Calculated properties

| Crystal | Theory | Energy of the first level measured from the valence-band edge [eV] | Position of the last level below the conduction band minimum (CBM) [eV] | log10 dark current [A/cm²] |
|---|---|---|---|---|
| O in a 3 µm thick Si layer doped to 3 × 10¹⁴ cm⁻³ | VASP (PBE, full mesh) | 0.900 | 0.254 | -19.5 |